First-principles data

GGA-PBE run on K₂AlInTe₄ (space group I-42m, no. 121) finished: longitudinal sound speed in the polycrystalline material = 2.651 km/s, polycrystalline shear wave velocity = 1.524 km/s, Debye temperature from elastic wave velocities = 153.9 K
GGA-PBE run on Al4As3F3 (space group Cm), (010) surface, 5.9 Å film finished: E_vac − E_CBM = 4.4 eV
MACE-MPA-0 (machine-learned potential) run on InGa₃PSb₃ (space group Pm, no. 6) finished: atomic volume = 29 Å^3/atom
GGA-PBEsol run on La₂TaNbO₈ (space group P2, no. 3) finished: computed band-gap energy = 3.5 eV
HSEsol run on Ga5InN6 (space group R3) finished: computed largest eigenvalue gap in the neighborhood of the Fermi level = 2.542 eV, computed energy separation between the highest filled and lowest empty states = 2.542 eV
GGA-PBEsol run on trigonal Te (space group P3121) finished: lattice parameter along the a axis = 4.314 angstrom, lattice constant c = 5.962 angstrom, mass per unit volume = 6.616 g/cm3, ⟨dNN⟩ = 2.912 angstrom, minimum distance between any two atoms = 2.912 angstrom [observed: a = 4.45, c = 5.93 Å (298 K), density = 6.24 g/cm³ (hexagonal-rhombohedral, metallic)]
GGA-PBEsol run on BN, Si_B in a sheet, x_Si = 25% finished: total spin moment ms of the cell = 1 Bohr magnetons, highest spin moment of any atom = 0.244 Bohr magnetons
rSCAN run on zinc-blende MgSe (space group F-43m), (110) surface, 12.6 Å film finished: surface energy σ = 0.5 J m⁻²